First-principles data

[LDA on r²SCAN+rVV10 geometries] short-circuited NbN(111)/Pca2_1-Hf0.5Zr0.5O2(001)/NbN(111) heterostructure with each electrode terminated by its Nb plane, 8 cation planes thick, ordered alloy, rock-salt NbN strained to fit the film, abrupt single-domain model, polarization counted from cubic fluorite (remark: not checked against measurements; an electrode reconstructed; a band edge may be pinned at the Fermi level): out-of-plane electric field in the film (negative when opposite to the polarization) = -2.3 MV/cm
[r²SCAN+rVV10] amorphous SiO2 surface with 4.1 OH groups per nm², band of the rock of CH2 bonded to C and N (the lower in wavenumber of 2 such; 2 modes per cell) at the reacting site after the step O-H* + SiMe3(NC4H8) → O-SiMe2(NC4H8)* + CH4, 1.5 nm² cell (remark: not checked against measurements; one small patch, and a learned potential made the glass; the product may have lower forms): out-of-plane IR intensity per cell = 0.4 km/mol
[BEEF-vdW on rev-vdW-DF2 geometries] bare Ta(110), ordered monolayer of the thiol C11H25NS (R-SH → RS* + ½ H2, R = 11-aminoundecyl), 3.72 molecules per nm², 2 per cell (remark: not checked against measurements): energy change per molecule on reaction of the gas with the uncoated surface (negative if energy is released) = -3.31 eV, bare-surface work function Φ0 = 5.01 eV
[RPBE on r²SCAN+rVV10 geometries] ZrO2(001) thin-film capacitor (polar Pca21 phase, NiO2-terminated LaNiO3(001) electrodes, short-circuited), 8 cation planes thick, cubic perovskite LaNiO3 strained to fit the film, abrupt single-domain model, polarization counted from cubic fluorite (remark: the same calculation in HSE06 missed its lab check; the electrode is strained by up to 5.7%; an electrode reconstructed; sensitive to spin; carriers spilled into the film in r2SCAN+rVV10, so barriers and fields reflect a pinned band edge, not the interface): electron barrier height for polarization directed away from the interface = 3.83 eV, n-type SBH (polarization into the interface) = 3.81 eV, hole Schottky barrier height with polarization pointing away from the interface = 0.12 eV, p-type Schottky barrier with polarisation pointing towards the interface = 0.15 eV
[G₀W₀@r²SCAN + r²SCAN relaxation energies] YAG (Y3Al5O12) (Ia-3d), interstitial Pd (remark: a lower state may be missing; less sure for a partly filled d or f shell; an unsure finite-size correction; the host's gap may be too narrow; not converged with the cell's size; not checked against measurements): (3+/2+) defect level above the top of the valence band = 1.14 eV
[GGA-PBEsol] Si at a Hf site in the (110) twin boundary of the monoclinic HfO2 polymorph, charge 0, one solute atom per 1.15 nm² (remark: not checked against measurements): min E_seg vs. substitutional solute in bulk HfO2 (E_seg < 0: segregation favored) = -0.99 eV
[ωB97X-D3(BJ)] gas-phase metathesis SiH(CH3)2(N(CH3)2) + SiH4 → SiH2(CH3)(N(CH3)2) + SiH3CH3: ΔS‡(298 K, 1 bar) relative to separated reactants on the singlet surface = -171.4 J/(mol K), ΔZPE‡ (singlet, relative to separated reactants) = 14.4 kJ mol⁻¹
[DD-PBE0 on HSE06 geometries] baddeleyite (zirconia), complex formed by a N dopant on an O site and a F dopant on an O site, charge -1, spin 1/2, on the O site with 4 Zr at a mean 2.21 Å and the O site with 3 Zr at a mean 2.09 Å, about C1 symmetry, nucleus: Zr with 7 O at 2.06 to 2.30 Å, 5.7 Å from the atom with the most spin (remark: hardly checked against measurements for such a metal; the orbital term is left out, and may be large; the isotropic part lacks core polarization): b(⁹¹Zr) (axial hf coupling, A∥ = a + 2b) = 0.52 MHz
[HSE06 hybrid DFT] oxygen vacancy near the a-SiO2/β-Ga2O3(-201) interface, 5.8 Å into the amorphous SiO2 from interface 2, at a site bonded to 2 Si, Fermi level at the VBM of β-Ga2O3, against O2 molecules (remark: one site in one model; not checked against measurements): formation energy of the defect with charge q = 0 = 5.89 eV
[PBE0-D3(BJ)//ωB97X-D3(BJ)] the gas-phase ligand exchange ReCl5 + SiH(CH3)3 → ReHCl4 + SiCl(CH3)3 (remark: not checked against measurements; strong spin-orbit coupling is left out): reaction enthalpy ΔHr (298 K) = -52.0 kJ mol⁻¹
[optB88-vdW//rev-vdW-DF2] the reaction SiH3N(CH3)2* → SiH2N(CH3)2* + H* on Ni/Si-terminated NiSi(111) precovered with 1.9 Me-amd per nm², 1.54 nm² cell, Me-amd: N,N'-dimethylacetamidinate (remark: the same calculation in rev-vdW-DF2 missed its lab check on clean surfaces' barriers; the layer rearranges into a higher form than its reference, and a lower one may exist; an adsorbed state may be short-lived; the search may have missed a lower arrangement of the layer): activation barrier relative to the adsorbed reactant = 0.39 eV
[one-shot HSE06 on r²SCAN+rVV10 orbitals and geometries] substrate-free (100) slab of 6 cation planes cut from body-centered tetragonal ZnO (space group P42/mnm), indexed on a 5.5 × 5.5 × 3.3 Å cell, 2×1 cell, with 4 H2O taken up on each face per 36 Å² cell (remark: this method missed its lab check; some molecules are loosely bound and turn easily; sensitive to the arrangement of H; the k-mesh can miss a band edge): bulk-referenced ionization potential (average of the two surfaces) = 6.94 eV
[HSE06 hybrid DFT] Si vacancy close to the interface of a Si0.5Ge0.5 epilayer pseudomorphically strained to Si(001), 4.8 Å into the Si from interface 1, at a site bonded to 4 Si (remark: one site in one model): net spin magnetic moment in charge state -2 = 0.00 μB, shortest Si–Si internuclear distance across the vacancy with defect charge q = -2 = 2.64 Å
[PBE0-D3(BJ)/SMD//B3LYP-D4] solution-phase reaction H2O + SiF3(SiH2OH) → SiH3(OH) + SiF3(OH) (solvent: water), undissociated molecules at 1 mol/L in pure water, no explicit solvent (remark: checked against only a few measurements): ΔG of reaction (25 °C) = -112.2 kJ mol⁻¹
[r2SCAN meta-GGA] W on Ru's site in amorphous Ru50Ti50, mean over sites (remark: not checked against measurements; a learned potential made the glass): E_sub with μ_W and μ_Ru set to the bulk elements = 1.17 eV
[LAK on r²SCAN geometries] amorphous Ga2O3, Ga atom (neighbours O at 1.89, 1.90 and 1.93 Å; nearest metal Ga at 2.99 Å; 2.29 Å from the defect) with the most spin in its sphere at an O vacancy holding one H (charge 0; as H on metal; the missing O was bonded to 4 Ga; nearest metals Ga at 1.7 Å, Ga at 2.2 Å, Ga at 2.2 Å, Ga at 2.3 Å and Ga at 3.4 Å) (remark: a learned potential made the glass; this form is never the stable one in HSE06): s-channel spin population in the atom's projector augmented-wave sphere = 0.254 electrons, p component of the local spin magnetization in the PAW sphere = 0.123 electrons, local d spin magnetization in the PAW sphere = -0.010 electrons